Simulation summary

formula  system  functional  remark  final-state length of the newly formed Ge–Cl bond [angstrom]  final-state length of the newly formed Si–H bond [angstrom]
(2×1)-reconstructed Si$_{0.5}$Ge$_{0.5}$(100) surface with each dimer atom terminated by one chlorine atom  etch step (*Si)2(*SiCl)GeCl + HCl(g) → (*Si)(*SiCl)GeCl2 + *SiH (HCl breaking the Ge-Si back bond), at the Ge that starts bonded to Cl at 2.16, Si at 2.40, Si at 2.41 and Si at 2.46 Å, whose 2.41 Å bond breaks, 1.22 nm² cell  r2SCAN+rVV10  one random arrangement of the alloy  2.16  1.49